crystal, symmetry, system, theory, remark, log10 of the phosphorus solubility (atoms per host atom) at 100 °C, log10 of the phosphorus solubility (atoms per host atom) at 400 °C, log10 of the phosphorus solubility (atoms per host atom) at 800 °C
tantalum disilicide, P6_222, "P in an interstitial position, p(P2) = 1 bar, compound formation neglected", r²SCAN+rVV10 on rescaled r²SCAN geometries, not checked against measurements, -46.2, -28.0, -19.5
NbSi2, P6222, "interstitial P, under 1 bar of P2, if no compound forms", PBEsol on rescaled r²SCAN geometries, not checked against measurements, -30.3, -19.2, -13.9
tantalum mononitride, P-62m, "P in an interstitial position, P on the N site with the host atom pushed off it, p(P2) = 1 bar, assuming no compound formation", RPBE on rescaled r²SCAN geometries, "not checked against measurements; the small cell strains the interstitial, raising its energy", -57.3, -33.9, -23.0